rhombohedral Mo$_{6}$BaTe$_{8}$ [R$\bar{3}$], neutral $\mathrm{Te_{i}}$, 30-atom supercell, elemental reference states | r2SCAN | E$_{f}$ 2.02 eV
monoclinic KCN$_{4}$HO$_{5}$ [Cc], neutral $\mathrm{V_{N}}$ (site 3 of 4), 24-atom supercell, elemental reference states | r2SCAN | E$_{f}$ 1.85 eV